{"compound": "Pb₄SnTeS₄", "space_group": "No. 160", "method": "HSE06+D3", "calculated minimum direct energy gap [eV]": 0.45, "calculated energy gap including spin-orbit interaction [eV]": 0.00, "crystallographic density Dx [g/cc]": 7.63, "decomposition energy (negative if stable) [meV per atom]": 38}
{"compound": "Ta₂Co", "space_group": "No. 140", "method": "r2SCAN", "crystallographic density Dx [g/cc]": 15.23, "decomposition energy (negative if stable) [meV per atom]": -39, "E_coh [eV/atom]": 7.06, "N(EF) [per eV per atom]": 0.80}
{"compound": "CeMn₄Al₈", "space_group": "No. 139", "method": "r2SCAN", "bulk elastic modulus [GPa]": 87}
{"compound": "IrGa₃", "space_group": "No. 136", "method": "r2SCAN", "magnetization M [μ_B/atom]": 0.00}
{"compound": "SrCu₂O₂", "space_group": "No. 141", "method": "HSE06", "calculated minimum direct energy gap [eV]": 3.19, "lab value": "band gap 3.2 eV (p-type)"}
{"compound": "AuCu3-type YTl₃", "space_group": "No. 221", "method": "r2SCAN", "crystallographic density Dx [g/cc]": 11.01, "decomposition energy (negative if stable) [meV per atom]": -22, "E_coh [eV/atom]": 2.89, "N(EF) [per eV per atom]": 0.49}
{"compound": "NaBa3In", "space_group": "Cmcm", "method": "r2SCAN+rVV10", "crystallographic density Dx [g/cc]": 3.98, "decomposition energy (negative if stable) [meV per atom]": 50, "E_coh [eV/atom]": 2.33, "N(EF) [per eV per atom]": 0.72}
{"compound": "DySbTe₂Se", "space_group": "No. 160", "method": "r2SCAN+rVV10", "G [GPa]": 25, "Young modulus [GPa]": 61}